1. InN in P63/mmc: PET-OMAD-S (machine-learned potential) E − E_WZ 333.0 meV per atom